Relaxed structures from a DFT study of 4H-SiC (P63mc) with Mn on 6.25% of the C sites (3.0×10²¹ cm⁻³); periodic array of neutral dopants, site beside 4 Si (hexagonal), at the undoped r2SCAN lattice

They can include metastable forms, forms that only their symmetry keeps from distorting, and reference structures, such as a clean host or a free molecule. Many lattices were held, and may come from another functional.

A doped cell at another concentration (35 C, 1 Mn and 36 Si atoms, net moment 1 μB), relaxed in r2SCAN on the undoped crystal's lattice:
72
Lattice="9.2335 0 0 -4.6167 7.9964 0 0 0 10.0772" pbc="T T T"
Si -1.539 2.668 0.001
Si -3.075 5.329 0.001
Si -0.003 5.329 0.001
Si 3.078 5.344 0.035
Si 1.55 7.99 0.035
Si 4.605 7.99 0.035
C 3.078 0.003 1.869
C -1.539 2.669 1.888
C 1.542 2.664 1.869
C 4.614 2.664 1.869
C -3.075 5.329 1.888
C -0.003 5.329 1.888
C 3.078 5.345 1.945
C 1.551 7.989 1.945
C 4.604 7.989 1.945
Si 0.007 1.788 2.51
Si 3.078 1.777 2.505
Si 6.148 1.788 2.51
Si -1.539 4.442 2.528
Si 1.533 4.431 2.51
Si 4.623 4.431 2.51
Si -3.064 7.108 2.51
Si -0.013 7.108 2.51
Si 3.078 7.108 2.749
C 0.026 1.835 4.388
C 3.078 1.777 4.408
C 6.129 1.835 4.388
C -1.539 4.442 4.422
C 1.502 4.39 4.388
C 4.654 4.39 4.388
C -3.014 7.102 4.388
C -0.064 7.102 4.388
Si 3.078 0.005 5.04
Si 0.184 0.106 4.992
Si 5.972 0.106 4.992
Si 1.544 2.663 5.04
Si 4.612 2.663 5.04
Si 7.695 2.657 5.036
Si 3.078 5.119 4.992
Si 0.007 5.335 5.036
Si 6.149 5.335 5.036
Mn 3.078 7.108 5.596
C 0.006 0.003 6.942
C 3.078 0.002 6.93
C 6.15 0.003 6.942
C -1.539 2.669 6.922
C 1.54 2.665 6.93
C 4.615 2.665 6.93
C -3.075 5.329 6.922
C -0.003 5.329 6.922
C 3.078 5.324 6.942
Si 1.534 0.885 7.562
Si 4.622 0.885 7.562
Si 7.695 0.914 7.571
Si 0 3.554 7.555
Si 3.078 3.56 7.562
Si 6.155 3.554 7.555
Si -1.539 6.22 7.555
Si 1.517 6.207 7.571
Si 4.639 6.207 7.571
C -0.001 3.554 9.449
C 6.156 3.554 9.449
C -1.539 6.219 9.449
C 1.531 0.884 9.46
C 4.625 0.884 9.46
C 7.695 0.887 9.47
C 3.078 3.563 9.46
C 1.541 6.22 9.47
C 4.615 6.22 9.47
Si 3.078 0.002 10.068
Si 1.54 2.665 10.068
Si 4.615 2.665 10.068

A doped cell at another concentration (35 C, 1 Mn and 36 Si atoms, net moment 1 μB), relaxed in r2SCAN on the undoped crystal's lattice:
72
Lattice="9.2335 0 0 -4.6167 7.9964 0 0 0 10.0772" pbc="T T T"
Si 3.078 0.002 0.009
Si -1.539 2.665 0.002
Si 1.541 2.664 0.009
Si 4.615 2.664 0.009
Si -3.078 5.331 0.002
Si 0 5.331 0.002
C 0.039 0.023 1.821
C 6.117 0.023 1.821
C 3.078 5.286 1.821
C 3.078 0 1.888
C -1.539 2.664 1.893
C 1.539 2.666 1.888
C 4.617 2.666 1.888
C -3.079 5.332 1.893
C 0.001 5.332 1.893
Si 3.078 7.108 2.254
Si 0.004 1.774 2.512
Si 3.078 1.777 2.516
Si 6.152 1.774 2.512
Si -1.539 4.442 2.526
Si 1.544 4.441 2.512
Si 4.612 4.441 2.512
Si -3.079 7.113 2.512
Si 0.001 7.113 2.512
C 0.015 1.811 4.405
C 3.078 1.777 4.414
C 6.141 1.811 4.405
C -1.539 4.442 4.417
C 1.517 4.412 4.405
C 4.639 4.412 4.405
C -3.041 7.104 4.405
C -0.037 7.104 4.405
Mn 3.078 7.108 4.408
Si 3.078 0.002 5.037
Si -1.539 2.665 5.037
Si 1.541 2.664 5.037
Si 4.615 2.664 5.037
Si -3.079 5.331 5.037
Si 0.001 5.331 5.037
Si 0.184 0.106 5.151
Si 5.972 0.106 5.151
Si 3.078 5.119 5.151
C 3.078 0.001 6.926
C -1.539 2.666 6.922
C 1.54 2.665 6.926
C 4.615 2.665 6.926
C -3.077 5.331 6.922
C -0.001 5.331 6.922
C 0.03 0.017 7.003
C 6.126 0.017 7.003
C 3.078 5.297 7.003
Si 1.564 0.903 7.588
Si 4.592 0.903 7.588
Si 7.695 0.899 7.561
Si 3.078 3.525 7.588
Si 0.001 3.554 7.557
Si 6.155 3.554 7.557
Si -1.539 6.22 7.557
Si 1.53 6.214 7.561
Si 4.626 6.214 7.561
C 7.695 0.894 9.447
C 1.534 6.217 9.447
C 4.621 6.217 9.447
C 1.561 0.901 9.454
C 4.595 0.901 9.454
C 3.078 3.528 9.454
C 0.002 3.553 9.454
C 6.154 3.553 9.454
C -1.539 6.221 9.454
Si 0.02 0.011 10.033
Si 6.136 0.011 10.033
Si 3.078 5.308 10.033

A doped cell at another concentration (35 C, 1 Mn and 36 Si atoms, net moment 1 μB), relaxed in r2SCAN on the undoped crystal's lattice:
72
Lattice="9.2335 0 0 -4.6167 7.9964 0 0 0 10.0772" pbc="T T T"
Si -1.539 2.671 0
Si 1.536 2.667 0.023
Si -0.004 5.329 0
C 6.015 0.081 1.765
C 3.05 0.009 1.881
C 9.204 0.02 1.881
C 1.524 2.674 1.905
C 4.595 2.685 1.88
C 7.688 2.673 1.887
C -0.01 5.333 1.887
C 3.046 5.346 1.88
C 6.153 5.333 1.879
Si 2.893 7.213 2.233
Si -0.012 1.788 2.54
Si 3.066 1.784 2.519
Si 6.135 1.809 2.507
Si -1.548 4.448 2.522
Si 1.524 4.447 2.54
Si 4.607 4.46 2.508
Si -3.098 7.108 2.508
Si -0.038 7.11 2.507
Mn 3.848 6.667 3.985
C 6.198 1.734 4.391
C 0.025 1.834 4.435
C 3.093 1.769 4.412
C -1.549 4.449 4.414
C 1.503 4.394 4.435
C 4.622 4.437 4.408
C -3.07 7.107 4.409
C 0.059 7.094 4.391
Si 1.789 7.853 4.911
Si 4.648 2.633 5.024
Si -1.538 2.673 5.034
Si -3.076 5.331 5.05
Si -0.005 5.327 5.034
Si -1.495 7.987 5.024
Si 1.558 2.656 5.056
Si 0.087 0.147 5.191
Si 2.996 5.185 5.189
C -1.532 2.667 6.925
C 1.556 2.656 6.943
C 4.636 2.655 6.911
C -3.079 5.332 6.93
C 0.003 5.325 6.925
C -1.52 7.986 6.911
C 1.602 7.961 6.877
C 0.045 0.032 7.026
C 3.073 5.277 7.025
Si 4.654 0.867 7.493
Si 1.583 0.898 7.597
Si 7.703 0.893 7.564
Si 0.009 3.549 7.559
Si 3.092 3.512 7.597
Si 6.162 3.55 7.554
Si -1.532 6.216 7.554
Si 1.54 6.21 7.563
Si 4.619 6.219 7.562
C 4.595 0.901 9.386
C 6.154 3.555 9.45
C -1.541 6.221 9.45
C 1.551 0.898 9.476
C 7.685 0.896 9.451
C 3.076 3.539 9.476
C 0.003 3.553 9.454
C 1.528 6.224 9.45
C 4.616 6.22 9.457
Si 6.109 0.027 9.994
Si 0.001 0.006 10.06
Si 3.08 0.004 10.07
Si 4.615 2.662 10.07
Si -3.078 5.332 10.073
Si 3.073 5.327 10.059

A doped cell (15 C, 1 Mn and 16 Si atoms, net moment 1 μB), relaxed in r2SCAN on the undoped crystal's lattice:
32
Lattice="6.1556 0 0 -3.0778 5.3309 0 0 0 10.0772" pbc="T T T"
Si 4.614 2.667 0.003
C 2.901 0.102 1.78
C 6.087 0.028 1.888
C 1.48 2.711 1.888
C 4.603 2.673 1.883
Si 1.317 4.571 2.237
Si 3.042 1.83 2.51
Si -1.603 4.446 2.51
Si -0.029 1.794 2.559
Mn 2.315 3.994 3.949
C 3.127 1.731 4.398
C -1.474 4.423 4.398
C 0.006 1.773 4.457
Si 0.266 5.177 4.909
Si -1.521 2.655 5.053
Si 0.134 0.084 5.188
Si 1.534 2.507 5.188
C -1.523 2.656 6.935
C 0.076 5.287 6.888
C 0.06 0.006 7.022
C 1.564 2.61 7.022
Si 1.605 0.851 7.584
Si 4.644 0.878 7.563
Si 0.023 3.535 7.563
Si 3.1 3.541 7.572
C 1.519 0.9 9.445
C 4.603 0.894 9.452
C -0.012 3.564 9.452
C 3.077 3.554 9.468
Si 3.031 0.027 10.016
Si 6.145 0.005 10.065
Si 1.529 2.672 10.065

A doped cell (MnSi16C15, net moment 1 μB), relaxed in r2SCAN on the undoped crystal's lattice:
{"group": "P3m1", "cell": {"a": 6.156, "c": 10.077}, "sites": [["C", "1a", 0, 0, 0.1856], ["C", "1a", 0, 0, 0.6854], ["C", "1b", "1/3", "2/3", 0.9417], ["C", "3d", 0.0046, 0.5023, 0.6908], ["C", "3d", 0.165, 0.33, 0.4318], ["C", "3d", 0.3332, 0.1666, 0.9384], ["C", "3d", 0.5015, 0.0031, 0.1893], ["Mn", "1c", "2/3", "1/3", 0.5661], ["Si", "1a", 0, 0, 0.4986], ["Si", "1a", 0, 0, 0.9995], ["Si", "1b", "1/3", "2/3", 0.7518], ["Si", "1c", "2/3", "1/3", 0.2636], ["Si", "3d", 0.0314, 0.5157, 0.4965], ["Si", "3d", 0.1666, 0.3332, 0.247], ["Si", "3d", 0.3282, 0.1641, 0.7509], ["Si", "3d", 0.501, 0.0021, 0.0011]]}
